Calculations on an O atom (bonded to 2 In and 1 Ga at 1.90 to 2.09 Å) in amorphous InGaZnO4 (defect-free, quenched sample 4) with r2SCAN with semicore states (remark: such values missed their lab check; a learned potential made the glass) yield a quadrupole coupling C_Q of ¹⁷O of 3.49 MHz.